crystal & symmetry & case & functional & distance from the Sn atom to its nearest neighbour, P (charge +1) [Å] & displacement of the Sn atom from the lattice site (charge +1) [Å] \\
\hline
zincblende aluminum phosphide & No. 216 & Sn replacing Al & DD-RSH-CAM & 2.49 & 0.03 \\